Simulation summary

The (11-20) surface of Ti4RuAlN2 in P-6m2 (5.9 Å film) was studied in DFT (PBEsol), where its surface formation energy equals 2.54 J/m². A (100) slab of BaCaLa in No. 129 (5.9 Å film) was studied in hybrid DFT (HSE06), where its calculated energy gap equals 0.00 eV.